Formula & Symmetry & System & Functional & Remark & Result \\
\hline
WMo3N6 & P63/mcm & (11-24) surface & r²SCAN & - & surface energy σ 2.4 J/m2 \\
Rb2TlInSe4 & I-42m & - & r²SCAN & - & B_0 21 GPa \\
LuHf3Pt4Sn4 & #215 & - & r²SCAN & - & net magnetic moment μ 0.0 μB per atom \\
Sc2InP & P63/mmc & (10-10) surface & r²SCAN & - & surface energy σ 0.8 J/m2 \\
AgScO2 & #194 & wavelength: 193 & HSE06 with independent particles & - & HSE06 absorption coefficient at 193 nm 56.15 per μm; ε_∞ (HSE06-IPA) 4.52; HSE06 Abbe number 19.4 \\
Zr6RuAl2 & #189 & (20-21) slab & r²SCAN & - & surface energy σ 1.8 J/m2 \\
LiNi2P2 & I4/mmm & spin-orbit: if heavy & phonons alone in r²SCAN, at 300 K & - & resistivity due to phonon scattering at room temperature, calculated with the r2SCAN functional and any correction for spin-orbit interaction 20.83 μΩ-cm; electron mean free path λ at room temperature (r2SCAN, with any SOC correction) 6.4 nm \\
Sr3YO4 & #139 & - & r²SCAN & - & B_0 108 GPa \\
Ca5Ga6O14 & Cmc21 & (011) surface & r²SCAN & - & surface energy σ 1.2 J/m2 \\
Mn2FeSi & #216 & - & r²SCAN & - & B_0 136 GPa \\
Zn2Si7P2S & #115 & - & HSE & - & net magnetic moment μ 0.0 μB per atom \\
MnFe2TiO6 & R3 & gap: HSE06, wavelength: 589, thickness: 30 & r²SCAN+U with independent particles and HSE06's gap, where absorption reaches 1 per μm & by direct transitions alone, 0.06 eV above the indirect gap & photon energy at which the absorption coefficient reaches 1 μm⁻¹ 2.20 eV \\